Mg₂MnO₃ (I4/mmm) | r²SCAN+U | net moment: 0.00 μB per atom
BaCdGeS4 (I-4) | r²SCAN | net moment: 0.00 μB per atom